DFT results

The (110) surface of MgY2Te4 (C2/m) (12.2 Å film) was studied in BEEF-vdW, where its ionization energy equals 5.46 eV. The (001) surface of ZnWO4 (P21/c) (10.3 Å film) was studied in r2SCAN meta-GGA, where its ionization energy equals 7.56 eV.